DFT results

Formula; Symmetry; Method; E_form [eV atom⁻¹]
BaMg₈P₃₂Si₁₆Zn₇; P4̄; LAK; -0.5
ScTi4N4; I4/m; r²SCAN; -1.8
tungsten sulfide selenide; R3m; vdW-DF3-opt2; -0.7
Pb2Bi2O4Te; I4/mmm; r2SCAN+rVV10; -1.1